Computed values

Sn4Pb3GeSe8, free-standing 2D crystal
functional: HSEsol
remark: doubtful: it includes the strain energy of another functional's geometry
alloy formation energy referenced to the corresponding SnGeSe2 and SnPbSe2 sheets: -0.284 meV/atom